| Crystal | Space group | System | Method | Remark | Result | measured |
|---|---|---|---|---|---|---|
| Ru2Mn | P-3m1, trigonal | at the lattice parameters of Fe2Mn | HISS | - | net moment 1.11 μB/atom | - |
| fergusonite lutetium niobate | - | at the lattice parameters of DyNbO4 | HISS | doubtful | mean electron mass 1.29 m_e | - |
| Ti3Cu | Pm-3m, cubic | +1% (110) biaxial strain, out-of-plane dimension fixed | SevenNet-0 (machine-learned potential) | - | energy relative to the unstrained cell 2.318 meV/atom; mean in-plane stress, positive in tension 2.336 GPa | - |
| Al2Zr2Se3S3 | Pm, monoclinic | - | GGA-PBEsol | - | energy of formation -1.11 eV/atom | - |
| neptunium antimonide | P4/mmm, tetragonal | - | rVV10 | - | density of states within about 0.2 eV of the Fermi level 2.817 states/eV per atom; mean Fermi velocity 1.266 10⁵ m/s; spin polarisation near the Fermi level 87.94 %; largest spin moment on one atom 4.051 μB | NpSb (Fm-3m): ordered moment 2.5 μB (for Np, 4.2 K) |
| Y4CoCuS2 | Amm2, orthorhombic | under biaxial strain of -3% in the (001) plane | WC | - | volume 19.6 Å³/atom | - |
| Pb3CdTe4 | R-3m, rhombohedral | under biaxial strain of -2.4% in the (0001) plane | GFN1-xTB (tight binding) | - | energy relative to the unstrained cell 7.658 meV/atom; mean in-plane stress, positive in tension -1.684 GPa | - |
| RbCuCaS2 | Cmme, orthorhombic | - | TM | - | calculated smallest direct gap 2.384 eV | - |